{"compound": "NaSnBF₆", "space_group": "P1", "method": "r²SCAN", "r2SCAN gap without SOC [eV]": 4.90}
{"compound": "Rh₃NiY₂", "space_group": "P6₃/mmc", "method": "r²SCAN", "ΔH_f [eV/atom]": -0.6}
{"compound": "RhRuTiMg", "space_group": "F-43m", "method": "r²SCAN", "B_0 [GPa]": 180}
{"compound": "CuYGe₂", "space_group": "P2₁/m", "method": "r²SCAN", "remark": "metallic, and in good metals electrons carry most of the heat", "bulk-to-shear modulus ratio": 1.99, "longitudinal wave speed c_L [km/s]": 4.84, "transverse sound velocity [km/s]": 2.65, "mean sound velocity v_m [km/s]": 2.96, "Debye temp. [K]": 333, "κ_ph,min [W/(m K)]": 0.81}